DFT results

We ran r²SCAN on CoNi14In in Amm2, No. 38 and found that its shortest Ni–Ni bond length is 2.43 Å, its minimum Co–Ni interatomic distance is 2.48 Å and its minimum Ni–In interatomic distance is 2.50 Å.

We ran r²SCAN on Ti3C2S in P63/mmc, No. 194 and found that its electric field gradient Vzz at C is 0.57 ×10²¹ V/m², its η of the EFG at C is 0.00, its electric field gradient Vzz at S is 2.64 ×10²¹ V/m², its η of the EFG at S is 0.00, its absolute value of the nuclear quadrupole coupling constant of sulfur is 4.43 MHz and its highest ν_NQR(S) is 2.22 MHz.

We ran r²SCAN on Pd7SnAs2 in I4/mmm, No. 139 and found that its optical absorption per unit volume of a small spherical particle in water between 400 and 700 nm is 22 μm²/μm³ and its optical absorption per unit volume of a small spherical particle in water between 700 and 1350 nm is 4.7 μm²/μm³.

We ran r²SCAN on HfTiAuN in Cmcm, No. 63 and found that its mean ε2 over 800–2500 nm (interband only, no Drude term) is 35.

We ran r²SCAN on Ba3Bi2O6 in I4/mmm, No. 139 and found that its C11 is 168 GPa, its C12 is 42.7 GPa, its C13 is 35.5 GPa, its C33 is 141 GPa, its C44 is 15.0 GPa and its C66 is 41.8 GPa.

When KTl(BH4)2 in R-3m, No. 166 is calculated with r²SCAN, the ⟨q_Bader⟩(K) is 0.86 e, the ⟨q_Bader⟩(Tl) is 0.76 e, the ⟨q_Bader⟩(B) is 1.79 e and the ⟨q_Bader⟩(H) is -0.65 e.

We ran HSE on RbNa2SbS4 in I-42m, No. 121 and found that its calculated energy gap is 3.52 eV.

When PtVS2 in P63/mmc, No. 194 is calculated with r²SCAN, the C11 is 196 GPa, the C12 is 73.1 GPa, the C13 is 78.2 GPa, the C33 is 583 GPa and the C44 is 57.0 GPa.

We ran r2SCAN+U on Mg3Fe3(AsO4)4 in P21/c, No. 14 and found that its occupation n_3d per Fe atom is 6.2, its VBM-referenced center of mass of the occupied Fe 3d partial DOS is -3.61 eV, its occupation n_4s per As atom is 0.5, its VBM-referenced center of mass of the occupied As 4s partial DOS is -10.11 eV, its occupation n_4p per As atom is 1.2 and its VBM-referenced center of mass of the occupied As 4p partial DOS is -6.35 eV.

When NiRhAsO6 in P-31c, No. 163 is calculated with r2SCAN+U, the g(EF) is 0.13 per eV per atom.

We ran r²SCAN on LaNi2Al2 in Fddd, No. 70 and found that its minimum Ni–Al interatomic distance is 2.39 Å and its minimum La–Ni interatomic distance is 2.92 Å.

When XeF4 in P21/c, No. 14 is calculated with r2SCAN+rVV10, the DOS effective mass md* of the conduction band is 7.1 m0, the effective conduction band density of states (300 K) is 4.8e+20 cm^-3, the ΔE to next CB is 0.00 eV, the effective mass (holes) is 3.1 m0, the hole density-of-states effective mass is 4.0 m0 and the effective density of states in the valence band at 300 K is 2e+20 cm^-3.

We ran r2SCAN+U on GdMnGe2O7 in Cmme, No. 67 and found that its modulus of rigidity (G) is 72.0 GPa, its Young's modulus E is 186 GPa, its Poisson's ratio is 0.29, its crystal density is 6.17 g/cc, its bulk modulus −V(∂P/∂V) is 147 GPa and its universal anisotropy index A^U is 0.25.

We ran r2SCAN+U+rVV10 on (VO)2(SeO3)2·5H2O in C2/c, No. 15 and found that its mean V spin moment together with the spin it induces in its surroundings is 1 Bohr magnetons.

We ran r²SCAN on Li3AgPu2Se6 in C2/m, No. 12 and found that its VBM-referenced center of mass of the occupied Se 4p partial DOS is -2.17 eV.

We ran r²SCAN on TlYV2O8 in I-4m2, No. 119 and found that its convex hull distance ΔE_hull is 32 meV atom⁻¹, its atomization energy per atom is 5.71 eV atom⁻¹, its crystal density is 5.48 g/cc and its DFT+SOC formation energy is -2.506 eV atom⁻¹.